DFT results

PET-OMat-S (machine-learned potential) gives Cu4AgLi5 (No. 65) a volume per atom of 13.9 Å³/atom.